- LaGaOSe2 (Pca21), temperature: 900, bands: hse06, doping: 19: Boltzmann transport at a constant relaxation time (r2SCAN's bands fitted to HSE06's, with spin-orbit coupling) S (ne = 10¹⁹ cm⁻³, T = 900 K, constant τ) -444 μV K⁻¹, conductivity mass of electrons (n = 10¹⁹ cm⁻³, T = 900 K) 1.63 m₀, Fermi surface complexity factor at an electron concentration of 10¹⁹ cm⁻³ and 900 K 0.5, (S²σ)_max for electron doping (CRTA, τ = 10 fs, T = 900 K) 13.5 μW/(cm K²), best-axis power factor S²σ at optimal electron doping at 900 K for a relaxation time of 10 fs 19.5 μW/(cm K²), peak σS² along the most favorable axis relative to σS² along the least favorable axis at equal n-type doping (900 K) 7.7